Simulation summary

r²SCAN+rVV10 predicts that GeP (space group No. 166) (300 K) has a median mean free path Λ of thermal energy carriers of 160 nm, a median group speed of heat-conducting phonon modes of 2.8 km s⁻¹ and a median relaxation time of heat-carrying phonons of 52 ps.

r²SCAN+U predicts that VBaF4 (space group No. 63) has a Δa/a (%) per 1% ΔV/V of 0.19, a percentage b-axis strain at 1% volumetric strain of 0.76 and a linear strain along c (%) per 1% increase in volume of 0.05.

r2SCAN meta-GGA gives Ga2ZnSiAs4 (space group No. 121) a longitudinal piezoelectric e constant maximised over direction of 0.18 C/m2, a maximum longitudinal piezoelectric strain constant of 1.5 pC/N, a largest piezoelectric shear constant d of 3.2 pC/N, a magnitude of the hydrostatic piezoelectric coefficient dh of 0.0 pC/N, a longitudinal g_max of 12.8 mV m/N and a highest thickness coupling coefficient k_t² of 0.2 %.

r2SCAN meta-GGA predicts that ZrSrTeO6 (space group No. 149) (300 K) has a third-order anharmonic force in classically sampled thermal configurations as a percent of the harmonic force of 14, a percent 4-phonon contribution to τ⁻¹ of heat-carrying phonons of 6 and a percent of lattice heat conduction due to interband phonon tunneling of 3.

r2SCAN meta-GGA gives HfAg (space group P4/nmm) an energy of the highest-frequency phonon mode of 21 meV.

r²SCAN + spin-orbit coupling gives mobile holes (h⁺) in ZnAgLaAs2 (space group No. 156) (remark: The undoped crystal's own electrons and holes change the coefficient by 10 μV/K or more up to 10¹⁸ per cm³ at 600 K and up to 10¹⁹ at 900 K, and the second set's often at heavier doping and lower temperature too. Those values hang on the gap, and on giving electrons and holes the same relaxation time. r2SCAN usually makes a gap too narrow. HSE06 gives these bands a gap of 0.71 eV) a Seebeck coefficient (1e+18 cm⁻³ doping, 900 K) of 115 μV/K, a Seebeck coefficient (1e+19 cm⁻³ doping, 900 K) of 342 μV/K, a Seebeck coefficient (1e+20 cm⁻³ doping, 900 K) of 225 μV/K and a Seebeck coefficient (1e+21 cm⁻³ doping, 900 K) of 114 μV/K.

r²SCAN + spin-orbit coupling gives mobile holes (h⁺) in TaAs (space group No. 109) (remark: The undoped crystal's own electrons and holes change the coefficient by 10 μV/K or more up to 10²⁰ per cm³ at 300 K, up to 10²⁰ at 600 K and up to 10²¹ at 900 K, and the second set's often at heavier doping and lower temperature too. Those values, of which some even have their sign reversed, hang on the overlap, and on giving electrons and holes the same relaxation time. r2SCAN can close a real gap. HSE06 gives these bands no gap) a Seebeck coefficient (1e+18 cm⁻³ doping, 600 K) of -16 μV/K, a Seebeck coefficient (1e+19 cm⁻³ doping, 600 K) of -12 μV/K, a Seebeck coefficient (1e+20 cm⁻³ doping, 600 K) of 30 μV/K and a Seebeck coefficient (1e+21 cm⁻³ doping, 600 K) of 55 μV/K.

HSE06 hybrid DFT gives MoTaZn2O6 (space group No. 11) an ε∞ of 5.23, a n of 2.29, a birefringence δ of 0.132, an electronic zero-frequency reflectivity R(0) of 0.153 and an electronic polarizability of 15.3 Å³ per formula unit.